First-principles data

Task: estimate the r2SCAN+rVV10 result for K3TeI7 in Cm.
Answer: average net Bader charge per K atom 0.85 e, average net Bader charge per Te atom 0.84 e and average net Bader charge per I atom -0.48 e